Calculated properties

Formula	Space group	Case	Method	Result
Ba2IrO4	I4/mmm	-	HSE06	density of states within about 0.4 eV of the Fermi level 0.369 states/eV per atom
WRh₃	#194	-	AM05	density of states within about 0.4 eV of the Fermi level 0.716 states/eV per atom
ScHfAg₄	#123	-	rMS-RPBEl	density of states within about 0.4 eV of the Fermi level 0.376 states/eV per atom
Y₃Al₂	#127	neutral Y monovacancy (6-fold site), 30-atom cell	r2SCAN+D3(BJ)-ATM	density of states within about 0.4 eV of the Fermi level 1.018 states/eV per atom
ordered TaAs₀.₄P₀.₆	#187	As-site Ge, 1 in 6	r2SCAN	density of states within about 0.4 eV of the Fermi level 0.278 states/eV per atom
ScPtPd₆	#123	neutral Pt monovacancy, 32-atom cell	vdW-DF2	density of states within about 0.4 eV of the Fermi level 1.096 states/eV per atom
La₂Ir₄CuGa₃	#115	-	HSEsol	density of states within about 0.4 eV of the Fermi level 0.324 states/eV per atom
Co5Pt3Ni6	P3m1	-	N12	density of states within about 0.4 eV of the Fermi level 1.351 states/eV per atom; spin polarisation near the Fermi level -65.32 %; largest spin moment on one atom 1.751 μB
Pt₂Te₃	#167	neutral Pt monovacancy, 30-atom cell	BEEF-vdW	density of states within about 0.4 eV of the Fermi level 0.486 states/eV per atom
LaGaAl	P63/mmc	Pb substituting for Ga, 1 in 8	LDA	density of states within about 0.4 eV of the Fermi level 0.605 states/eV per atom
Ba2Au4Sn3Sb	C222	Cs substituting for Ba, 1 in 6	SG4	density of states within about 0.4 eV of the Fermi level 0.473 states/eV per atom
La₂Ni	#12	neutral Ni monovacancy, 30-atom cell	r2SCAN	density of states within about 0.4 eV of the Fermi level 1.145 states/eV per atom
cubic perovskite BaNbO₃	#221	-	rev-vdW-DF2	density of states within about 0.4 eV of the Fermi level 0.248 states/eV per atom
La₅GaAl₂	#140	Al-site Zn, 1 in 8	r2SCAN	density of states within about 0.4 eV of the Fermi level 0.984 states/eV per atom
Cs₅Hg₁₉	#87	Hg-site Au (4-fold site), 1 in 19	WC	density of states within about 0.4 eV of the Fermi level 0.366 states/eV per atom
CaPd₁₂	#191	-	PBEsol	density of states within about 0.4 eV of the Fermi level 1.393 states/eV per atom